crystal & case & theory & scissile Ta–Cl bond distance [Å] & Mayer bond order of the Ta–Cl bond broken in the reaction & scissile Al–H bond distance [Å] & Mayer bond order of the Al–H bond broken in the reaction & separation of the tantalum and hydrogen atoms between which the reaction forms a bond [Å] & MBO of the Ta–H bond that forms in the reaction \\
\hline
ligand-transfer intermediate in the gas-phase reaction Ta(CH$_3$)$_3$Cl$_2$ + AlH$_3$ → TaH(CH$_3$)$_3$Cl + AlH$_2$Cl & in the singlet state, with the new bonds and those yet to be cleaved & ωB97X-D3(BJ) & 2.62 & 0.47 & 1.68 & 0.42 & 1.90 & 0.48 \\